compound; symmetry; method; high-frequency dielectric constant; ionic contribution to the dielectric constant; n; double refraction; reflectance in the transparent region below the gap; optical polarizability [Å³ per formula unit]
HoBi2O4Cl; P4/mmm; r²SCAN; 5.07; 18.7; 2.25; 0.143; 0.148; 18.3